Computed values

crystal	system	theory	remark	C_Q (e²qQ/h) of ¹¹⁵In [MHz]
low-density amorphous structure of InGaZnO₄ at 5.53 grams per cubic centimetre	In atom (bonded to 5 O; 3.40 Å from the defect) at interstitial H (charge -1; as H on metal; nearest metals Zn at 1.6 Å, Zn at 2.0 Å, Zn at 2.6 Å, Ga at 3.1 Å and Ga at 3.2 Å)	HSE06 on r2SCAN geometries	such values missed their lab check, which had only other elements; a learned potential made the glass; usually not the lowest form at this charge	125